Computed values

Formula; Symmetry; Theory; Result
La2Co3RuP4; P-4m2, #115; r²SCAN; "principal component of the electric field gradient at the lanthanum site -1.33 ×10²¹ V/m²; lanthanum electric field gradient (EFG) asymmetry parameter 0.79; absolute value of eQV_zz/h at the lanthanum nucleus 6.64 MHz; highest La NQR frequency 1.33 MHz; principal component of the electric field gradient at the ruthenium site -1.96 ×10²¹ V/m²; ruthenium electric field gradient (EFG) asymmetry parameter 0.00"
Ta5Si3B; P63/mcm; r²SCAN; "principal component of the electric field gradient at the silicon site 3.68 ×10²¹ V/m²; silicon electric field gradient (EFG) asymmetry parameter 0.73; principal component of the electric field gradient at the boron site 0.68 ×10²¹ V/m²; boron electric field gradient (EFG) asymmetry parameter 0.00; absolute value of eQV_zz/h at the boron nucleus 0.671 MHz; highest B NQR frequency 0.336 MHz"
Ba2InSbTe5; Cmc21; r2SCAN+rVV10; "principal component of the electric field gradient at the indium site 5.27 ×10²¹ V/m²; indium electric field gradient (EFG) asymmetry parameter 0.79; absolute value of eQV_zz/h at the indium nucleus 98.4 MHz; highest In NQR frequency 15.5 MHz; principal component of the electric field gradient at the antimony site -9.72 ×10²¹ V/m²; antimony electric field gradient (EFG) asymmetry parameter 0.15"
C30H28N2O4; P-1, #2; r2SCAN+rVV10; "principal component of the electric field gradient at the nitrogen site -7.43 ×10²¹ V/m²; nitrogen electric field gradient (EFG) asymmetry parameter 0.16; absolute value of eQV_zz/h at the nitrogen nucleus 3.67 MHz; highest N NQR frequency 2.90 MHz"
LaNi2RuB; P4/mmm, #123; r²SCAN; "principal component of the electric field gradient at the boron site -0.24 ×10²¹ V/m²; boron electric field gradient (EFG) asymmetry parameter 0.00; absolute value of eQV_zz/h at the boron nucleus 0.239 MHz; highest B NQR frequency 0.120 MHz"
K2PdWS4; Fddd, #70; r2SCAN+rVV10; "principal component of the electric field gradient at the sulfur site -4.21 ×10²¹ V/m²; sulfur electric field gradient (EFG) asymmetry parameter 0.80; absolute value of eQV_zz/h at the sulfur nucleus 7.06 MHz; highest S NQR frequency 3.89 MHz"
YMg4Al2; Cmmm, #65; r²SCAN; "principal component of the electric field gradient at the yttrium site 3.60 ×10²¹ V/m²; yttrium electric field gradient (EFG) asymmetry parameter 0.04; principal component of the electric field gradient at the aluminum site -0.26 ×10²¹ V/m²; aluminum electric field gradient (EFG) asymmetry parameter 0.37; absolute value of eQV_zz/h at the aluminum nucleus 0.917 MHz; highest Al NQR frequency 0.268 MHz"
Ra3Co2H12; P-3m1, #164; r²SCAN; "principal component of the electric field gradient at the cobalt site -0.45 ×10²¹ V/m²; cobalt electric field gradient (EFG) asymmetry parameter 0.00; absolute value of eQV_zz/h at the cobalt nucleus 4.56 MHz; highest Co NQR frequency 0.977 MHz"